Crystal, Case, Method, Remark, TS distance between the C and H atoms that become bonded [Å], TS bond length of the Al–C bond that is cleaved [Å], TS bond length of the Al–H bond that is cleaved [Å], Lower-bound estimate of the transition structure's imaginary frequency [cm-1]
"H/AlN(0001), with the reaction site excluded from the H coverage", "reaction C2H5* + H* → C2H6(g) (recombinative desorption) at two neighbouring top atoms (Al-C2H5 and Al-H), H on three top atoms in four, 1.00 nm² cell", r²SCAN+rVV10, the saddle covers only part of the step, 1.44, 2.10, 2.27, 1272